hydroxylated monoclinic HfO2(-111), with 2.3 terminal OH and 2.3 bridging OH per nm², surface Hf atom (bonded to 7 O; 1.6 Å below the adsorbate-free surface's top heavy atom) beside intact adsorbed GeCl4, coverage 0.76 per nm²
functional: r2SCAN+rVV10
remark: at best metastable, as a reacted form is lower
shortest Hf–O bond length: 2.09 Å
distance from Hf to its farthest bonded O neighbor: 2.31 Å